DFT results

Formula; Case; Functional; Remark; ΔE per H for filling the vacancy from H2(g), q = 0 (empty) → +1 (filled), EF = E_CBM (negative = favorable) [eV]; ΔE per H for filling the vacancy from H2(g), q = +2 (empty) → +1 (filled), EF = E_CBM (negative = favorable) [eV]
an O vacancy holding one H in amorphous In-Sn-Zn oxide (In:Sn:Zn = 4:1:1); mean over sites; hybrid DFT (HSE06); "a learned potential made the glass; not checked against measurements"; -0.57; 0.16